formula & symmetry & method & average volume per atom [Å³/atom] \\
\hline
monoclinic Ag2CdSiTe2Se2 & C2 & r²SCAN+rVV10 & 27.9 \\